First-principles data

clean c-TaN(100), distorted, dicarbonyl(cyclopentadienyl)(ethyl)ruthenium adsorbed, 1.54 nm² cell
functional: r2SCAN+rVV10
remark: a structure isn't fully relaxed; the ideal slab's distortion is peculiar to this cell
change in surface dipole moment per simulation cell upon adsorption (positive when its positive end faces outward): 0.17 e Å
work function change ΔΦ on adsorption: -0.24 eV
zero-point correction to the adsorption energy, ΔE_ZPE: -0.04 eV
harmonic adsorption entropy at 250 °C and 1 bar: -234 J/(mol K)

amorphous SiO2 with 4.1×10¹⁴ OH/cm², H2O adsorbed on a full inhibitor layer of butyltrihydroxysilane (bound by Si(nBu)(OH)3 + H* → SiC4H11O2* + H2O; 2.8 per nm²), 1.45 nm² cell
functional: r2SCAN+rVV10
remark: one patch of a glass that a learned potential made; the slab has a lower form
change in surface dipole moment per simulation cell upon adsorption (positive when its positive end faces outward): -0.12 e Å
zero-point correction to the adsorption energy, ΔE_ZPE: 0.10 eV
harmonic adsorption entropy at 250 °C and 1 bar: -144 J/(mol K)

amorphous MoO3 with 4.1 OH/nm² (model of the native oxide on Mo), Mo(C6H6)2 adsorbed, 1.46 nm² cell
functional: r2SCAN+rVV10
remark: one patch of a glass that a learned potential made
change in surface dipole moment per simulation cell upon adsorption (positive when its positive end faces outward): 1.68 e Å
zero-point correction to the adsorption energy, ΔE_ZPE: 0.14 eV
harmonic adsorption entropy at 250 °C and 1 bar: -184 J/(mol K)

(2×1)-reconstructed Si0.5Ge0.5(100) with each dimer atom capped by one H, GeCl4 adsorbed, 1.22 nm² cell
functional: r2SCAN+rVV10
remark: one random arrangement of the alloy
change in surface dipole moment per simulation cell upon adsorption (positive when its positive end faces outward): 0.01 e Å
zero-point correction to the adsorption energy, ΔE_ZPE: 0.01 eV
harmonic adsorption entropy at 250 °C and 1 bar: -149 J/(mol K)

wz-CoO(0001) with 5.7 bridging OH nm⁻², as a model of the native oxide on cobalt, (cyclopentadienyl)tris(dimethylamido)hafnium adsorbed, 1.40 nm² cell
functional: r2SCAN+rVV10
remark: includes a rearrangement of the surface
change in surface dipole moment per simulation cell upon adsorption (positive when its positive end faces outward): 0.22 e Å
zero-point correction to the adsorption energy, ΔE_ZPE: 0.15 eV
harmonic adsorption entropy at 250 °C and 1 bar: -297 J/(mol K)

amorphous TiO2 with 4.1×10¹⁴ OH/cm², Mo(C6H6)2 adsorbed, 1.46 nm² cell
functional: r2SCAN+rVV10
remark: an electron probably moves on adsorption; one patch of a glass that a learned potential made; the adsorbed molecule is an ion
change in surface dipole moment per simulation cell upon adsorption (positive when its positive end faces outward): 0.89 e Å
zero-point correction to the adsorption energy, ΔE_ZPE: 0.06 eV
harmonic adsorption entropy at 250 °C and 1 bar: -164 J/(mol K)

bare Pt(111), H2O adsorbed on a full inhibitor layer of trimethoxy(propyl)silane (bound by Si(nPr)(OMe)3 → SiC6H15O3* + ½ H2; 1.8 per nm²), 1.67 nm² cell
functional: r2SCAN+rVV10
change in surface dipole moment per simulation cell upon adsorption (positive when its positive end faces outward): -0.13 e Å
work function change ΔΦ on adsorption: 0.14 eV
zero-point correction to the adsorption energy, ΔE_ZPE: 0.08 eV
harmonic adsorption entropy at 250 °C and 1 bar: -137 J/(mol K)

Si(100)-(2×1), with one H on each dimer atom, carrying the product of Mo(MeCp)(CO)2(NO) → Mo(MeCp)(CO)(NO)* + CO, H2 adsorbed, 1.18 nm² cell
functional: r2SCAN+rVV10
change in surface dipole moment per simulation cell upon adsorption (positive when its positive end faces outward): -0.05 e Å
zero-point correction to the adsorption energy, ΔE_ZPE: 0.03 eV
harmonic adsorption entropy at 250 °C and 1 bar: -55 J/(mol K)

amorphous Si3N4 with 4.3 NH2 and 4.3 NH per nm², H2O adsorbed on a full inhibitor layer of butanoic acid (bound by nPrCOOH + NH2* → C4H7O2* + NH3; 4.3 per nm²), 1.16 nm² cell
functional: r2SCAN+rVV10
remark: one patch of a glass that a learned potential made; the slab has a lower form
change in surface dipole moment per simulation cell upon adsorption (positive when its positive end faces outward): -0.02 e Å
zero-point correction to the adsorption energy, ΔE_ZPE: 0.10 eV
harmonic adsorption entropy at 250 °C and 1 bar: -142 J/(mol K)

0.25 ML O(hcp)/Ru(0001) in the (2×2) phase, (cyclopentadienyl)tris(dimethylamido)hafnium adsorbed, 1.01 nm² cell
functional: r2SCAN+rVV10
remark: crowded by its periodic images; the adsorbed molecule has a nearly broken bond
change in surface dipole moment per simulation cell upon adsorption (positive when its positive end faces outward): 0.75 e Å
work function change ΔΦ on adsorption: -1.35 eV
zero-point correction to the adsorption energy, ΔE_ZPE: 0.19 eV
harmonic adsorption entropy at 250 °C and 1 bar: -304 J/(mol K)

bare W(110), H2O adsorbed on a full inhibitor layer of butyl(dimethylamino)dimethylsilane (bound by SiMe2(nBu)(NMe2) → SiC8H20N* + ½ H2; 2.0 per nm²), 1.48 nm² cell
functional: r2SCAN+rVV10
change in surface dipole moment per simulation cell upon adsorption (positive when its positive end faces outward): -0.10 e Å
work function change ΔΦ on adsorption: 0.13 eV
zero-point correction to the adsorption energy, ΔE_ZPE: 0.07 eV
harmonic adsorption entropy at 250 °C and 1 bar: -129 J/(mol K)

amorphous HfO2 with 6.7×10¹⁴ OH/cm², acetone adsorbed, 1.19 nm² cell
functional: r2SCAN+rVV10
remark: one patch of a glass that a learned potential made
change in surface dipole moment per simulation cell upon adsorption (positive when its positive end faces outward): 0.33 e Å
zero-point correction to the adsorption energy, ΔE_ZPE: 0.05 eV
harmonic adsorption entropy at 250 °C and 1 bar: -171 J/(mol K)